DFT results

Within r2SCAN meta-GGA, the (100) surface of Fe5Co3 (space group I4/mmm) (9.9 Å film) (remark: doubtful) is found to have a spin polarisation near the Fermi level of -34.28 %.
a rhombohedral Co4NiCu2(11-20) slab (space group R3m) (4.9-Å-thick slab) was studied in r²SCAN+rVV10 (remark: doubtful), where its spin polarisation near the Fermi level equals -51.71 %.
Substitutional Zr on the Sc site (next to 1 Co and 7 Ir) in trigonal Sc3Ir2Co (space group P-3m1) (5.56% Zr doping) was studied in HSE06 hybrid DFT (remark: doubtful: the average over energy may be far from the value at the Fermi level itself, and can even change the other way), where its spin polarisation near the Fermi level equals 14.73 %.
an orthorhombic Fe5PtPdNi3(010) slab (space group Amm2) (5.4-Å-thick slab) was studied in SOGGA (remark: doubtful), where its spin polarisation near the Fermi level equals -67.19 %.